| compound | symmetry | case | theory | magnetic moment [Bohr magnetons per atom] |
|---|---|---|---|---|
| Ca2FePbO6 | I4/m | in the Sr2FePbO6 lattice | DFT-r2SCAN | 0.4 |